PdSe4 in P-1, no. 2 by r²SCAN+rVV10 => V/N 26 Å^3/atom